Simulation summary

formula; system; functional; remark; ZPE correction to the barrier measured from the separated reactants (free gas and empty glass) [eV]; zero-point energy correction to the reaction energy (relative to the free gas and the empty glass) [eV]
Al2SiO5 glass; reaction Al-O + H2O → Al-OH + H-O of one molecule with one Al-O bond, at one 1.81 Å bond picked as typical, with the attacked Al bonded to 4 O, and the leaving O to 3 Al at angles of 110° and 115° to the bond; r²SCAN+rVV10; "a learned potential made the glass; other bonds change too; the attacked bond doesn't fully break"; 0.06; 0.12